## Pt5PdZn2 (space group Pbam)
r2SCAN+SOC results
density of states N(E) averaged over approximately EF ± 0.4 eV: 0.765 states/eV per atom